crystal & symmetry & system & theory & remark & result \\
\hline
cubic MgPb2TeO6 & Fm-3m, #225 & (001) plane strained biaxially by +1.5%, remaining dimensions unchanged & AM05 & doubtful & m_h* (harmonic average over directions) 1.552 m_e \\
orthorhombic HfSnO4 & Pmn2_1, #31 & at 20 GPa & r²SCAN & - & m_h* (harmonic average over directions) 2.146 m_e \\
trigonal LuInGa2O6 & P-3m1, #164 & - & GGA-PBE & - & m_h* (harmonic average over directions) 2.225 m_e \\
tetragonal PbTiO2S & P4/mmm, #123 & - & GLLB-SC & - & m_h* (harmonic average over directions) 0.168 m_e \\
Mg3ZnS3Se & Pmm2 & -3% biaxial strain in the (001) plane, other dimensions held & WC & doubtful & m_h* (harmonic average over directions) 0.838 m_e \\
monoclinic RbLaHfZrO6 & Cm, #8 & strained +4.5% in shear between [010] and [001] & GGA-PBE & doubtful & m_h* (harmonic average over directions) 2.198 m_e \\
rutile GeO2 & P4_2/mnm, #136 & strained +4.5% in shear between [110] and [001] & LDA & - & m_h* (harmonic average over directions) 1.296 m_e; strain energy E_s 9.017 meV/atom; shear component of the stress tensor 7.074 GPa \\
monoclinic HfZr3O8 & C2/m, #12 & - & LDA & doubtful & m_h* (harmonic average over directions) 0.701 m_e \\